r²SCAN+rVV10 gives BiPtI in P4/nmm a calculated density of 10.40 g/cm3, an energy relative to the most stable decomposition products of 80 meV per atom, a cohesive energy of the solid of 3.64 eV atom⁻¹ and a D(EF) of 0.29 per eV per atom.
r²SCAN+rVV10 gives Ag₂ICl in P3m1 a calculated density of 5.20 g/cm3, an energy relative to the most stable decomposition products of 71 meV per atom and a cohesive energy of the solid of 2.68 eV atom⁻¹.
DFT (r2SCAN) gives 1T''-niobium ditelluride a calculated density of 6.97 g/cm3, an energy relative to the most stable decomposition products of 7 meV per atom, a cohesive energy of the solid of 4.19 eV atom⁻¹ and a D(EF) of 0.39 per eV per atom. Measurements on it find a density of 7.62 g/cm³.
DFT (r2SCAN) gives Cs2GeP2O7 in Pba2 a calculated density of 3.96 g/cm3, an energy relative to the most stable decomposition products of 50 meV per atom and a cohesive energy of the solid of 4.88 eV atom⁻¹.
r²SCAN+rVV10 predicts that Li3MgTeCl3 in R3m has a calculated density of 2.43 g/cm3 and a cohesive energy of the solid of 3.36 eV atom⁻¹.
r²SCAN+rVV10 gives Li₅CuAs₂ in P6̄m2 a calculated density of 3.42 g/cm3, an energy relative to the most stable decomposition products of 7 meV per atom, a cohesive energy of the solid of 2.98 eV atom⁻¹ and a D(EF) of 0.04 per eV per atom.
DFT (r2SCAN) predicts that VCr₂C₂ in Cmcm has a calculated density of 6.18 g/cm3, an energy relative to the most stable decomposition products of 78 meV per atom and a D(EF) of 0.60 per eV per atom.
r²SCAN+rVV10 predicts that Na₂AgAs in Cmcm has a calculated density of 4.26 g/cm3, an energy relative to the most stable decomposition products of -50 meV per atom and a cohesive energy of the solid of 2.57 eV atom⁻¹.